DFT results

formula  symmetry  method  result  experiment
Ir3AgZn4  Im-3m  r²SCAN  volumetric mass density 14.20 g/cc; atomisation energy per atom 3.97 eV per atom; electronic density of states at the Fermi level N(EF) 0.243 per eV per atom  -
Tl2MnPdF6  P4/mmm  r²SCAN+U  volumetric mass density 7.31 g/cc; ΔE vs. competing phases 20 meV per atom  -
Nb3Ni20B6  Fm-3m  r²SCAN  volumetric mass density 8.70 g/cc; ΔE vs. competing phases -12 meV per atom; atomisation energy per atom 5.51 eV per atom; electronic density of states at the Fermi level N(EF) 0.67 per eV per atom  -
MgMnS2  Pmma  r²SCAN+rVV10  volumetric mass density 3.44 g/cc; ΔE vs. competing phases 31 meV per atom; atomisation energy per atom 4.23 eV per atom  -
beta-SrSi2  I41/amd  GGA-PBE  volumetric mass density 3.47 g/cc; ΔE vs. competing phases -29 meV per atom; atomisation energy per atom 3.94 eV per atom; electronic density of states at the Fermi level N(EF) 0.314 per eV per atom  density 3.51 g/cm³ (α-ThSi2 type, high-pressure high-temperature synthesised form, X-ray diffraction)
SrNi3O6  C2/m  r²SCAN+U  volumetric mass density 4.90 g/cc; ΔE vs. competing phases 14 meV per atom  -
Li2TcI6  C2/m  r²SCAN+rVV10  volumetric mass density 4.87 g/cc; ΔE vs. competing phases 39 meV per atom; atomisation energy per atom 2.75 eV per atom  -
nitronium nitrate (N2O5)  P63/mmc  r²SCAN+rVV10  volumetric mass density 2.27 g/cc; ΔE vs. competing phases 32 meV per atom; atomisation energy per atom 3.58 eV per atom  density 2.05 g/cm³ (hexagonal, 288 K)
SrWTeO6  P-42_1m  r²SCAN  volumetric mass density 5.94 g/cc; ΔE vs. competing phases 115 meV per atom; atomisation energy per atom 5.39 eV per atom  -
CsCrSe2  R-3m  r²SCAN+rVV10  volumetric mass density 5.50 g/cc; ΔE vs. competing phases -5 meV per atom; atomisation energy per atom 3.58 eV per atom  -
Li2BaCaN2  P-4m2  r²SCAN  volumetric mass density 3.42 g/cc; ΔE vs. competing phases 22 meV per atom; atomisation energy per atom 3.44 eV per atom  -
GdPdAs  P6_3mc  r²SCAN  volumetric mass density 9.20 g/cc; ΔE vs. competing phases -8 meV per atom; atomisation energy per atom 4.93 eV per atom; electronic density of states at the Fermi level N(EF) 0.16 per eV per atom  -